First-principles data

CaLaZnCu in #156; optPBE-vdW; density of states within about 0.2 eV of the Fermi energy: 0.981 states/eV per atom
SrLaCuIn in #216; HSE06 hybrid DFT; density of states within about 0.2 eV of the Fermi energy: 0.655 states/eV per atom; avg. Fermi velocity v_F: 4.371 10⁵ m/s
Ru2Pt in #189, at the lattice parameters of Ru2Ni; vdW-DF2; density of states within about 0.2 eV of the Fermi energy: 1.210 states/eV per atom
NiCo3 in Pm-3m, on the lattice of MoCo3; DFT-LDA; density of states within about 0.2 eV of the Fermi energy: 1.144 states/eV per atom; avg. Fermi velocity v_F: 3.038 10⁵ m/s; electron spin polarization in an energy window around E_F: -71.50 %; maximum site-projected spin moment: 1.680 μ_B